DFT results

[rev-vdW-DF2] the reaction SiCl3N(CH3)2* → N(CH3)2* + SiCl3* on Si-terminated TaSi2(10-12) (remark: not checked against measurements): reaction energy relative to isolated adsorbed species, without coadsorbate interactions = -0.87 eV
[rev-vdW-DF2] the reaction cyclo[C(CH2CH3)CH2CHCHCHCH]* → PhEt* + H* on Mo(111), PhEt: ethylbenzene (remark: not checked against measurements): reaction energy relative to isolated adsorbed species, without coadsorbate interactions = -0.51 eV
[RPBE//r²SCAN+rVV10] bare C54-TiSi2(001) slab, reaction Ru(dmbd)(CO)3 → C9H9O3Ru* + H* (by C-H scission; Ru(dmbd)(CO)3 = tricarbonyl(2,3-dimethylbutadiene)ruthenium), 1.57 nm² supercell (remark: not checked against measurements; other bonds change too; the slab has a lower form): ΔEr for forming the adsorbed products from the non-interacting reactants = 0.60 eV
[rev-vdW-DF2] the reaction Ni(dmap)2* → Ni(CH3N(CH2)CH2CH(CH3)O)(dmap)* + H* on Ni(111), dmap: 1-dimethylamino-2-propoxide (remark: this method puts whole depositions too far uphill): reaction energy relative to isolated adsorbed species, without coadsorbate interactions = -0.37 eV
[rev-vdW-DF2//r²SCAN+rVV10] a-InGaZnO4 surface, no adsorbates, etch step *GaF2 + HF(g) → *GaF2-F + H (on 1 O) (HF splitting its H-F bond; once the site has reacted with 2 HF), 1.16 nm² surface cell (remark: not checked against measurements; a surface atom is also pulled from its site; one patch of a glass that a learned potential made; other bonds change too; the product isn't quite the equation's): energy change from the separated reactants to the product = -0.51 eV
[optB88-vdW//r²SCAN+rVV10] TiN (100), bare, reaction MoCl5 → MoCl4* + Cl* at a full inhibitor layer of butanethiol (bound by BuSH → C4H9S* + ½ H2; 5.6 per nm²), 1.78 nm² supercell (remark: not checked against measurements; other bonds change too; the inhibitors move aside, over an unknown barrier; the reference layer relaxed to a lower form): ΔEr for forming the adsorbed products from the non-interacting reactants = 0.03 eV
[RPBE//rev-vdW-DF2] Ta(CH3CH(CH2)CH3)Cl4* + H* → TaCl4* + CH3CH(CH3)CH3* on the Al-terminated Al3Ta(110) surface (remark: this method puts whole depositions too far uphill; the program warned about an electronic state): reaction energy relative to isolated adsorbed species, without coadsorbate interactions = -1.72 eV
[RPBE//r²SCAN+rVV10] otherwise H-saturated Si(001)(2×1), reaction H* + Br* → HBr(g) (recombinative desorption) at the two atoms of one dimer (Si-H and Ge-Br), 2.36 nm² surface cell (remark: not checked against measurements): ΔE to the non-interacting products (reaction energy) = 2.06 eV, energy of reaction to the adsorbed products (desorption not included) = 2.24 eV, product desorption energy = -0.18 eV
[RPBE//rev-vdW-DF2] the reaction Co(acac)3* → Co(acac)2* + acac* on Al/Co-terminated CoAl(110), acac: acetylacetonate (remark: this method puts whole depositions too far uphill): reaction energy relative to isolated adsorbed species, without coadsorbate interactions = -0.80 eV
[rev-vdW-DF2//r²SCAN+rVV10] amorphous Al2O3 with 7.2 OH per nm², reaction [C6H6N]* + WF6 → F* + [C6H6N]WF5 at a full inhibitor layer of aniline (bound by aniline + OH* → C6H6N* + H2O; 4.5 per nm²), 1.11 nm² cell (remark: not checked against measurements; one patch of a glass that a learned potential made; the slab has a lower form): ΔE, separated reactants → separated products = 0.66 eV
[rev-vdW-DF2//r²SCAN+rVV10] a-HfO2 with a surface OH coverage of 6.7 per nm², reaction O-H* + Ru(EtCp)2 → O-Ru(EtCp)* + EtCpH (Ru(EtCp)2 = bis(ethylcyclopentadienyl)ruthenium) at a full inhibitor layer of trimethoxy(propyl)silane (bound by Si(nPr)(OMe)3 + H* → SiC5H13O2* + CH4O; 2.5 per nm²), less one molecule per cell,, 1.19 nm² supercell (remark: not checked against measurements; a surface atom is drawn up, over an unknown barrier; one patch of a glass that a learned potential made): ΔEr for forming the adsorbed products from the non-interacting reactants = 1.60 eV
[RPBE//rev-vdW-DF2] the reaction cyclo[CH2CH2CH2CHCHCH]* → chd* + H* on Si-terminated tetragonal MoSi2(112), chd: 1,3-cyclohexadiene (remark: not checked against measurements): reaction energy relative to isolated adsorbed species, without coadsorbate interactions = -0.25 eV